DFT results

HISS gives C on O's site with added H near the interface of amorphous Al2O3 on β-Ga2O3(-201) (0.8 Å into the β-Ga2O3 from interface 1) (remark: one site in one model; a metastable level in HSE06; the passivant doesn't stay bonded at the defect; the same calculation in HSE06 missed its lab check) an ε(+2/+1) − E_VBM(β-Ga2O3) of 2.07 eV and an ε(+1/0) − E_VBM(β-Ga2O3) of 4.06 eV.
DFT-r2SCAN gives N on O's site next to P on Si's site in ZrSiO4 (space group I41/amd) (charge -2, Cs symmetry, local vibrational mode: the highest of 3, mainly a stretch of P-N) (remark: its lab check passed, but had no case like this; may lie within the host's longitudinal optical band) a harmonic ¹⁴N → ¹⁵N isotope shift for the defect N atom of -20.5 cm^-1.